Simulation summary

Formula & Space group & System & Functional & Mo–C nearest-neighbour bond length for charge +1 [Å] & Mo off-site displacement, q = +1 [Å] & Mo–C nearest-neighbour bond length for charge 0 [Å] & Mo off-site displacement, q = 0 [Å] \\
\hline
3C-SiC & F-43m & Mo on Si's site & DFT (r2SCAN) & 2.00 & 0.00 & 2.04 & 0.01 \\